DFT results

A surface Ta atom (bonded to 3 N, and to Cl and Mo of the adsorbate; level with the adsorbate-free surface's top heavy atom) beside reacted MoCl5 (split into Cl2Mo (on Ta) and 3 × Cl (on Ta)) on bare θ-TaN(0001), ending in Ta (coverage 1.12 per nm²) was studied in r²SCAN on r²SCAN+rVV10 geometries (remark: the surface is metastable, as it has a lower form; other products may be lower), where its Bader effective charge of tantalum in the ground state equals 1.00 e and its Bader charge on core-ionised Ta, counting the hole's positive charge equals 0.33 e.